Task: estimate the r2SCAN result for a-ZrO2 covered by AuZn (remark: a learned potential made the glass; this method failed a lab check: effective work function on HfO₂).
Answer: metal gate effective work function 4.035 eV